M06-HF predicts that Mg4CdZnO6 (space group P-3m1) (-0.8% uniaxial strain along [0001]) has a theoretical minimum vertical band gap of 11.72 eV. HSE12s predicts that In3Al4P3As4 (space group R3m) has a theoretical minimum vertical band gap of 1.705 eV.